* clean Si(001)-2×1, band of the symmetric Si-Cl stretch of Cl bonded to Si (one mode per cell) at the reacting site after the step SiH2Cl2(g) → SiHCl2* + H* (at the two atoms of one dimer (bare Si and bare Ge)), 2.4 nm² cell: DFT-PBEsol (remark: not checked against measurements; the product may have lower forms; rough, from few k-points) IIR per cell (in-plane, x + y) 2.3 km/mol
* low-cristobalite SiO₂(101) (single-silanol coverage: 4.9 nm⁻²), band of the antisymmetric deformation of CH3 bonded to C (mixed with the scissor of CH2 bonded to two C; 2 modes per cell) at the reacting site after the step O-H* + Si(nPr)Cl3 → O-Si(nPr)Cl2* + HCl, cell area 1.6 nm²: DFT-PBEsol (remark: not checked against measurements; the product may have lower forms) absolute IR intensity A per cell (E-field perpendicular to the surface) 8.5 km/mol